Calculated properties

Formula & Space group & Theory & Mn⁴⁺ R-line energy (r²SCAN+U) [eV] \\
\hline
dihydroxyaluminum sodium carbonate (NaAl(CO$_{3}$)(OH)$_{2}$) & #74 & r2SCAN+U, scaled to measurement & 1.90 \\
m-lithium zirconate & - & r2SCAN+U, scaled to measurement & 1.83 \\
layered perovskite Ca$_{3}$Ti$_{2}$O$_{7}$ & - & r2SCAN+U, scaled to measurement & 1.76 \\